| crystal | case | method | distance dCM along the surface normal from the sheet's mid-plane to the centre of mass [Å] | in-plane distance from the molecule's centre of mass to the defect centre [Å] | angle between the line from the molecule's N to its O and the normal that points away from the sheet [degrees] | Bader charge q of the molecule [e] | d_min(N_mol–C_sheet) [Å] | d_min(N_mol–H_sheet) [Å] |
|---|---|---|---|---|---|---|---|---|
| one NO molecule on free-standing nanoporous graphene (one C6 ring removed, 6 edge atoms each passivated by one H) | at its physisorption site | r2SCAN+rVV10 | 2.29 | 1.34 | 89 | -0.07 | 2.75 | 2.63 |